Crystal	Space group	Case	Method	Np↑ − Np↓ in the atom's PAW sphere [electrons]
Si2N2O	Cmc21	B on Si's site next to N on O's site, charge 0, spin 1, about C1 symmetry, nucleus: N with 3 Si at 1.71 to 1.73 Å, 2.79 Å from the atom with the most spin	HSE06	0.028